DFT results

Q: What does PET-MAD-S 1.6+D3(BJ) (machine-learned potential) give for SiSSe (P3m1)?
A: The E_form is -0.54 eV atom⁻¹.

Task: estimate the GGA-PBE result for Cr9LaSi4 (I4/mcm).
Answer: E_form -0.21 eV atom⁻¹

Task: estimate the GGA-PBEsol result for a sheet of MnBiSbTe4.
Answer: E_form -0.09 eV atom⁻¹

Task: estimate the DFT-LDA result for Pt2Mn3Re3 (Amm2) (remark: doubtful: it includes the strain energy of another functional's geometry).
Answer: E_form -0.17 eV atom⁻¹